Computed values

According to r2SCAN, a Ga atom (neighbours O at 1.82, 1.86 and 1.86 Å; H at 1.58 Å; nearest metal Zn at 3.13 Å; 1.58 Å from the defect) at an O vacancy holding one H (charge 0; as H on metal; the missing O was bonded to 1 In and 2 Ga; nearest metals Ga at 1.7 Å, In at 2.3 Å, Ga at 2.5 Å, Ga at 3.5 Å and Zn at 3.6 Å) in low-density non-crystalline InGaZnO4 (mass density 5.53 g/cm³) (remark: a learned potential made the glass; it may ionize in a larger cell; this form is never the stable one in HSE06) has a site-projected s spin magnetisation (PAW sphere) of 0.005 electrons, a p component of the local spin magnetization in the PAW sphere of 0.009 electrons and a d spin density integrated over the atom's PAW sphere of 0.002 electrons.